r²SCAN run on Si, point defect Br_Si, q = +2, spin S = 1/2 (remark: rough, as an atom is too loosely held to be harmonic) finished: k_stretch(Br–Si) for the nearest Si = 0.3 eV/Å², radial force constant kr between Br and each of the 2nd to 4th closest neighbouring Si atoms = -0.6 eV/Å²